DFT results

r2SCAN meta-GGA predicts that Hf<sub>3</sub>C<sub>2</sub>Sb (P6<sub>3</sub>/mmc, no. 194) (remark: metallic, and in good metals electrons carry most of the heat) has a K/G of 1.87, a speed of sound (longitudinal) of 4.98 km/s, a v<sub>t</sub> of 2.78 km/s, a Debye velocity of 3.10 km/s, a Debye temp. of 368 K and a κ<sub>ph</sub>,min of 0.94 W m-1 K-1.
r2SCAN meta-GGA predicts that BaCoGa<sub>2</sub> (Cmcm, no. 63) (remark: metallic, and in good metals electrons carry most of the heat) has a K/G of 1.82, a speed of sound (longitudinal) of 3.68 km/s, a v<sub>t</sub> of 2.07 km/s, a Debye velocity of 2.30 km/s, a Debye temp. of 242 K and a κ<sub>ph</sub>,min of 0.54 W m-1 K-1.